DFT results

We ran ωB97M-V/SMD//B3LYP-D4 on the aqueous Si-H bond oxidation of an edge SiH-H on a Si₁₀ cluster model of H-terminated Si(100), by H$_{2}$O$_{2}$ (with HCl) (3 further explicit waters, etchant at 1 mol/L, its parts already together, one-step oxidation) (remark: this method missed its lab check; probably too high, as this functional overestimates saddles with a long O-O bond) and found that its Gibbs energy of activation at 25 °C taken as the largest increase from the reactants or any preceding minimum is 140.4 kJ/mol and its log10 k (Eyring, per bond, k in s⁻¹, 25 °C, 1 M preassociated etchant) is -11.8.
We ran r²SCAN+rVV10 on rev-vdW-DF2 geometries on an ordered monolayer of the alcohol C10H5F17O (R-OH → RO* + H*, R = 1H,1H,2H,2H-perfluorodecyl, H* on a surface anion) on bare rutile TiO2(110) (2.61 molecules per nm², 1 per cell) (remark: not checked against measurements; sensitive to the slab's thickness) and found that its energy change per molecule on reaction of the gas with the uncoated surface (negative if energy is released) is -2.07 eV.